Task: estimate the PBE result for orthorhombic LuYNi2In (#38) (biaxially strained by +3% in the (100) plane).
Answer: density of states N(E) averaged over approximately E_F ± 0.2 eV 0.557 states/eV per atom

Task: estimate the r2SCAN result for cubic CaS (#225) (at the lattice parameters of SrS).
Answer: mean NN distance 3.024 Å and avg. NN distance at the Ca site (6 neighbors) 3.024 Å